DFT results

## cyclo[CH(CH2CH3)CH2CH2CH2CH2]* + * → cyclo[C(CH2CH3)CH2CH2CH2CH2]* + H* over Ru(10-15)
harmonic transition-state theory on optB88-vdW//rev-vdW-DF2 results
remark: the same calculation in rev-vdW-DF2 missed its lab check on barriers
200 °C forward rate constant, log10(k/s⁻¹): 8.2
300 °C forward rate constant, log10(k/s⁻¹): 9.0
400 °C forward rate constant, log10(k/s⁻¹): 9.5
log10 of the site-normalized backward rate constant in s⁻¹ at unit coverages, 300 °C: 5.6
log10 of the reactive sticking coefficient at 300 °C: 0.0

## surface reaction BHI_ads → BH_ads + I_ads on single-crystal Mo(321)
harmonic transition-state theory on r2SCAN+rVV10//rev-vdW-DF2 results
remark: the same calculation in rev-vdW-DF2 missed its lab check on barriers
200 °C forward rate constant, log10(k/s⁻¹): 12.4
300 °C forward rate constant, log10(k/s⁻¹): 12.4
400 °C forward rate constant, log10(k/s⁻¹): 12.4
log10 of the site-normalized backward rate constant in s⁻¹ at unit coverages, 300 °C: -3.3